Calculated properties

Q: What does HSE give for Cs2PbSnBr5Cl in Amm2 (remark: doubtful: it includes the strain energy of another functional's geometry)?
A: The mixing energy relative to Cs2PbSnBr6 and Cs2PbSnCl6 in the P4/mmm structure is 0.015 meV per atom.

Task: estimate the GGA-PBE result for the (110) surface of BaSrF2Cl2 in #74 (4.3 Å film).
Answer: E_vac − E_VBM 7.47 eV

Q: What does PBE+D3(BJ) give for Ti3SnSi4S16 in #119?
A: The reciprocal of the direction-averaged inverse hole effective mass is 1.097 m_e and the Γ-point frequency of the computational cell's topmost phonon branch is 602.9 cm-1.

Task: estimate the PBEsol+D3(BJ) result for a neutral P vacancy in AlP in #44 (under -1% of biaxial strain in the (110) plane, 32-atom cell, Al-rich) (remark: doubtful: it includes the strain energy of another functional's geometry).
Answer: ΔEf 3.26 eV

Task: estimate the DFT-LDA result for Ge2Sn in #164.
Answer: DOS near EF (about ±0.2 eV) 0.109 states/eV per atom

Task: estimate the PBEsol+D3 result for the (100) surface of ordered HgSe0.8Te0.2 in #119 (8.8 Å film).
Answer: E_vac − E_VBM 5.33 eV

Q: What does GGA-PBE give for a neutral Ga vacancy in Heusler LiPd2Ga (32-atom cell) (remark: doubtful)?
A: The DOS near EF (about ±0.4 eV) is 0.298 states/eV per atom.

Q: What does GGA-PBE give for Pd2PtNi3Ge2Si in Pm?
A: The calculated energy gap is 0.00 eV.

Task: estimate the GGA-PBEsol result for the (010) surface of InSn in #12 (11.5 Å film).
Answer: mean nearest-neighbour distance 3.165 angstrom, film thickness t from the outermost nuclear positions 9.601 angstrom and smallest interatomic separation 3.040 angstrom

Task: estimate the GGA-PBEsol result for MgIn2S4 in #141.
Answer: lattice parameter a 7.610 angstrom and length of lattice vector c 10.75 angstrom

Q: What does DFT-LDA give for the (11-20) surface of Zn2SSe in R3m (3.9 Å film)?
A: The EA is 3.31 eV.

Q: What does PBE+D3 give for a nanosheet of BiSb3Se2Te4 in #6 (2 layers) (remark: doubtful)?
A: The EA is 3.25 eV.